formula, space group, case, functional, result
BaZnOSe, "P6_3mc, No. 186", -, r2SCAN meta-GGA, formation energy -1.97 eV per atom
CuIn2AsTe2, "I-4m2, No. 119", -, r2SCAN meta-GGA, volume 29.7 Å³ per atom
Ti2NbBi, "P4_2/mmc, No. 131", -, r2SCAN meta-GGA, shear modulus 33 GPa; Young's modulus 90 GPa
SrGaP, Pnma, (210) surface, r2SCAN meta-GGA, work function 3.29 eV